With r2SCAN + SOC, we obtain for holes in the valence band of SrGeF6 (R-3) (remark: The holes are so heavy that they may hop rather than move in bands, which the calculation assumes) a S (900 K, doping 1e+18 cm⁻³) of 930 uV/K, a S (900 K, doping 1e+19 cm⁻³) of 732 uV/K, a S (900 K, doping 1e+20 cm⁻³) of 533 uV/K and a S (900 K, doping 1e+21 cm⁻³) of 335 uV/K.
With HSE06 + SOC, we obtain for n-type carriers in Sr3BN3 (P4/mmm) a S (900 K, doping 1e+18 cm⁻³) of -505 uV/K, a S (900 K, doping 1e+19 cm⁻³) of -310 uV/K and a S (900 K, doping 1e+20 cm⁻³) of -136 uV/K.
With r2SCAN + SOC, we obtain for holes in the valence band of Ag5AsO4F2 (Amm2) (remark: The undoped crystal's own electrons and holes change the coefficient by 10 μV/K or more up to 10²⁰ per cm³ at 300 K, up to 10²⁰ at 600 K and up to 10²¹ at 900 K, and the second set's often at heavier doping and lower temperature too. Those values, of which some even have their sign reversed, hang on the gap, and on giving electrons and holes the same relaxation time. r2SCAN usually makes a gap too narrow. HSE06 gives these bands a gap of 1.15 eV) a S (900 K, doping 1e+18 cm⁻³) of -73 uV/K, a S (900 K, doping 1e+19 cm⁻³) of -69 uV/K, a S (900 K, doping 1e+20 cm⁻³) of -15 uV/K and a S (900 K, doping 1e+21 cm⁻³) of 142 uV/K.
With HSE06 + SOC, we obtain for n-type carriers in Zn2SiTe4 (I-42m) a S (900 K, doping 1e+18 cm⁻³) of -599 uV/K, a S (900 K, doping 1e+19 cm⁻³) of -403 uV/K, a S (900 K, doping 1e+20 cm⁻³) of -223 uV/K and a S (900 K, doping 1e+21 cm⁻³) of -109 uV/K.
With HSE06 + SOC, we obtain for holes in the valence band of ZnBa2SbP (P21/m) a S (900 K, doping 1e+18 cm⁻³) of 474 uV/K, a S (900 K, doping 1e+19 cm⁻³) of 344 uV/K, a S (900 K, doping 1e+20 cm⁻³) of 162 uV/K and a S (900 K, doping 1e+21 cm⁻³) of 22 uV/K.
Calculations on holes in the valence band of PdNb2S6 (C2/m) with r2SCAN + SOC (remark: The undoped crystal's own electrons and holes change the coefficient by 10 μV/K or more up to 10²⁰ per cm³ at 300 K, up to 10²⁰ at 600 K and up to 10²¹ at 900 K, and the second set's often at heavier doping and lower temperature too. Those values, of which some even have their sign reversed, hang on the overlap, and on giving electrons and holes the same relaxation time. r2SCAN can close a real gap. HSE06 gives these bands a gap of 0.01 eV) yield a S (900 K, doping 1e+18 cm⁻³) of -20 uV/K, a S (900 K, doping 1e+19 cm⁻³) of -20 uV/K, a S (900 K, doping 1e+20 cm⁻³) of -18 uV/K and a S (900 K, doping 1e+21 cm⁻³) of 7 uV/K.
With HSE06 + SOC, we obtain for holes in monoclinic ScOF (P21/c) a S (900 K, doping 1e+18 cm⁻³) of 860 uV/K, a S (900 K, doping 1e+19 cm⁻³) of 662 uV/K, a S (900 K, doping 1e+20 cm⁻³) of 464 uV/K and a S (900 K, doping 1e+21 cm⁻³) of 266 uV/K.
With r2SCAN + SOC, we obtain for holes in the valence band of Al8SbAs7 (F-43m) a S (900 K, doping 1e+18 cm⁻³) of 645 uV/K, a S (900 K, doping 1e+19 cm⁻³) of 449 uV/K, a S (900 K, doping 1e+20 cm⁻³) of 259 uV/K and a S (900 K, doping 1e+21 cm⁻³) of 107 uV/K.
With r2SCAN + SOC, we obtain for n-type carriers in defect chalcopyrite Al2CdSe4 a S (900 K, doping 1e+18 cm⁻³) of -450 uV/K, a S (900 K, doping 1e+19 cm⁻³) of -257 uV/K and a S (900 K, doping 1e+20 cm⁻³) of -102 uV/K.
With HSE06 + SOC, we obtain for holes in the valence band of ZnCdSeS (P3m1) a S (900 K, doping 1e+18 cm⁻³) of 677 uV/K, a S (900 K, doping 1e+19 cm⁻³) of 480 uV/K, a S (900 K, doping 1e+20 cm⁻³) of 290 uV/K and a S (900 K, doping 1e+21 cm⁻³) of 134 uV/K.
Calculations on electrons in Mg2Sn3O8 (P63mc) with r2SCAN + SOC yield a S (900 K, doping 1e+18 cm⁻³) of -486 uV/K, a S (900 K, doping 1e+19 cm⁻³) of -291 uV/K and a S (900 K, doping 1e+20 cm⁻³) of -120 uV/K.
With HSE06 + SOC, we obtain for holes in the valence band of ZnMg2O3 (P-3m1) a S (900 K, doping 1e+18 cm⁻³) of 874 uV/K, a S (900 K, doping 1e+19 cm⁻³) of 676 uV/K, a S (900 K, doping 1e+20 cm⁻³) of 479 uV/K and a S (900 K, doping 1e+21 cm⁻³) of 288 uV/K.
With r2SCAN + SOC, we obtain for holes in the valence band of SmAsO4 (I41/a) a S (900 K, doping 1e+18 cm⁻³) of 887 uV/K, a S (900 K, doping 1e+19 cm⁻³) of 689 uV/K, a S (900 K, doping 1e+20 cm⁻³) of 490 uV/K and a S (900 K, doping 1e+21 cm⁻³) of 294 uV/K.
With HSE06 + SOC, we obtain for n-type carriers in AlBeNa3Si2O8 (P21212) a S (900 K, doping 1e+18 cm⁻³) of -546 uV/K, a S (900 K, doping 1e+19 cm⁻³) of -349 uV/K and a S (900 K, doping 1e+20 cm⁻³) of -165 uV/K.
With r2SCAN + SOC, we obtain for n-type carriers in CuRb3O2 (P21/c) a S (900 K, doping 1e+18 cm⁻³) of -602 uV/K, a S (900 K, doping 1e+19 cm⁻³) of -404 uV/K, a S (900 K, doping 1e+20 cm⁻³) of -214 uV/K and a S (900 K, doping 1e+21 cm⁻³) of -53 uV/K.
With r2SCAN + SOC, we obtain for holes in CsCl-type LiAg (Pm-3m) (remark: The undoped crystal's own electrons and holes change the coefficient by 10 μV/K or more up to 10²⁰ per cm³ at 300 K, up to 10²¹ at 600 K and up to 10²¹ at 900 K, and the second set's often at heavier doping and lower temperature too. Those values, of which some even have their sign reversed, hang on the overlap, and on giving electrons and holes the same relaxation time. r2SCAN can close a real gap. HSE06 gives these bands no gap) a S (900 K, doping 1e+18 cm⁻³) of -9 uV/K, a S (900 K, doping 1e+19 cm⁻³) of -9 uV/K, a S (900 K, doping 1e+20 cm⁻³) of -9 uV/K and a S (900 K, doping 1e+21 cm⁻³) of -9 uV/K.
With r2SCAN + SOC, we obtain for n-type carriers in InBiO3 (Pnma) a S (900 K, doping 1e+18 cm⁻³) of -722 uV/K, a S (900 K, doping 1e+19 cm⁻³) of -524 uV/K, a S (900 K, doping 1e+20 cm⁻³) of -328 uV/K and a S (900 K, doping 1e+21 cm⁻³) of -147 uV/K.
With r2SCAN + SOC, we obtain for holes in antiperovskite Ca3BiN (Pm-3m) (remark: The undoped crystal's own electrons and holes change the coefficient by 10 μV/K or more up to 10¹⁸ per cm³ at 600 K and up to 10¹⁹ at 900 K, and the second set's often at heavier doping and lower temperature too. Those values hang on the gap, and on giving electrons and holes the same relaxation time. r2SCAN usually makes a gap too narrow. HSE06 gives these bands a gap of 0.63 eV) a S (900 K, doping 1e+18 cm⁻³) of 121 uV/K, a S (900 K, doping 1e+19 cm⁻³) of 242 uV/K and a S (900 K, doping 1e+20 cm⁻³) of 120 uV/K.
With r2SCAN + SOC, we obtain for n-type carriers in Ag2GeTeO6 (R3) (remark: The undoped crystal's own electrons and holes change the coefficient by 10 μV/K or more up to 10¹⁸ per cm³ at 900 K, and the second set's often at heavier doping and lower temperature too. Those values hang on the gap, and on giving electrons and holes the same relaxation time. r2SCAN usually makes a gap too narrow. HSE06 gives these bands a gap of 1.97 eV) a S (900 K, doping 1e+18 cm⁻³) of -361 uV/K, a S (900 K, doping 1e+19 cm⁻³) of -277 uV/K and a S (900 K, doping 1e+20 cm⁻³) of -113 uV/K.
With r2SCAN + SOC, we obtain for n-type carriers in tungstenite (WS2) (P63/mmc) (remark: The undoped crystal's own electrons and holes change the coefficient by 10 μV/K or more up to 10¹⁸ per cm³ at 900 K, and the second set's often at heavier doping and lower temperature too. Those values hang on the gap, and on giving electrons and holes the same relaxation time. r2SCAN usually makes a gap too narrow. HSE06 gives these bands a gap of 1.60 eV) a S (900 K, doping 1e+18 cm⁻³) of -743 uV/K, a S (900 K, doping 1e+19 cm⁻³) of -568 uV/K, a S (900 K, doping 1e+20 cm⁻³) of -371 uV/K and a S (900 K, doping 1e+21 cm⁻³) of -180 uV/K.